DFT results

## Au (gold) (space group Fm-3m), freestanding (111) thin film (t = 0.71 nm), 3-atomic-layer slab, ordered N adsorption on the top side at a coverage of 6.8 × 10¹⁴ atoms/cm², conduction along [10-1] at 300 K
r²SCAN results
remark: not checked against measurements; the adsorbed layer is unstable against desorbing as molecules
ballistic conductance per width (Fermi level shifted by -0.2 eV): 4.23 G₀/nm
ballistic conductance per width (Fermi level shifted by -0.1 eV): 4.63 G₀/nm
ballistic conductance per width (Fermi level shifted by +0.1 eV): 4.30 G₀/nm
ballistic conductance per width (Fermi level shifted by +0.2 eV): 3.54 G₀/nm

## AlSc (space group Pm-3m), freestanding (111) thin film (t = 3.02 nm), thickness 31 atomic layers, two Al-terminated surfaces, T = 300 K, I ∥ [10-1]
r²SCAN results
remark: not checked against measurements
ballistic conductance per width (Fermi level shifted by -0.2 eV): 10.2 G₀/nm
ballistic conductance per width (Fermi level shifted by -0.1 eV): 9.66 G₀/nm
ballistic conductance per width (Fermi level shifted by +0.1 eV): 10.4 G₀/nm
ballistic conductance per width (Fermi level shifted by +0.2 eV): 11.3 G₀/nm

## AlPt (space group P213), freestanding (100) thin film (t = 1.22 nm), 10 atomic planes, top and bottom Al/Pt-terminated and truncated 0.92 Å above the next Al/Pt plane, ordered F adatoms on the top face at a coverage of 4.2 nm⁻², 300 K, in-plane transport along the better-conducting <100> axis
RPBE on rescaled r2SCAN geometries results
remark: not checked against measurements
ballistic conductance per width: 4.30 G₀/nm
ballistic conductance per cross-sectional area: 0.270 ×10¹⁵ S/m²
ratio to the bulk's ballistic conductance per area: 1.16
ratio to the bulk's conductivity (at the same constant relaxation time): 1.10
ratio to the clean film's ballistic conductance (along the same crystal direction): 0.843

## Nb (columbium) (space group Im-3m), freestanding (110) thin film (t = 0.7 nm), 3-atomic-layer slab, ordered N adsorption on the top side at a coverage of 6.4 × 10¹⁴ atoms/cm², conduction along [1-1-1] at 300 K
PBEsol on rescaled r2SCAN geometries results
remark: not checked against measurements
ballistic conductance per width: 9.30 G₀/nm
ballistic conductance per cross-sectional area: 1.03 ×10¹⁵ S/m²
ratio to the bulk's ballistic conductance per area: 0.539
ratio to the bulk's conductivity (at the same constant relaxation time): 0.359
ratio to the clean film's ballistic conductance (along the same crystal direction): 0.677

## WC (tungsten monocarbide) (space group P-6m2), freestanding (10-10) thin film (t = 3.03 nm), 24-atomic-layer slab, asymmetrically terminated, topmost layer C, 300 K, J ∥ [1-210]
PBEsol + non-self-consistent spin-orbit coupling on rescaled r2SCAN geometries results
remark: not checked against measurements; functionals differ widely on its moments
ballistic conductance per width (Fermi level shifted by -0.2 eV): 19.9 G₀/nm
ballistic conductance per width (Fermi level shifted by -0.1 eV): 18.8 G₀/nm
ballistic conductance per width (Fermi level shifted by +0.1 eV): 15.7 G₀/nm
ballistic conductance per width (Fermi level shifted by +0.2 eV): 13.7 G₀/nm

## AlOs (space group Pm-3m), freestanding (100) thin film (t = 0.75 nm), thickness 5 atomic layers, two Al-terminated surfaces, T = 300 K, I ∥ [010]
PBEsol on rescaled r2SCAN geometries results
remark: not checked against measurements
ballistic conductance per width: 5.77 G₀/nm
ballistic conductance per cross-sectional area: 0.597 ×10¹⁵ S/m²
ratio to the bulk's ballistic conductance per area: 0.472
ratio to the bulk's conductivity (at the same constant relaxation time): 0.416

## AlMo3 (space group Pm-3n), freestanding (100) thin film (t = 1.18 nm), 9 atomic planes, Al/Mo termination top and bottom, 300 K, I ∥ less conductive in-plane <100> axis
RPBE on rescaled r2SCAN geometries results
remark: not checked against measurements
ballistic conductance per width: 8.67 G₀/nm
ballistic conductance per cross-sectional area: 0.567 ×10¹⁵ S/m²
ratio to the bulk's ballistic conductance per area: 1.01
ratio to the bulk's conductivity (at the same constant relaxation time): 0.714

## Mo (molybdenum) (space group Im-3m), freestanding (111) thin film (t = 1.18 nm), 13-atomic-layer slab, ordered N adsorption on the top side at a coverage of 5.8 × 10¹⁴ atoms/cm², conduction along [10-1] at 300 K
RPBE on rescaled r2SCAN geometries results
remark: not checked against measurements
ballistic conductance per width (Fermi level shifted by -0.2 eV): 8.06 G₀/nm
ballistic conductance per width (Fermi level shifted by -0.1 eV): 8.20 G₀/nm
ballistic conductance per width (Fermi level shifted by +0.1 eV): 5.29 G₀/nm
ballistic conductance per width (Fermi level shifted by +0.2 eV): 5.29 G₀/nm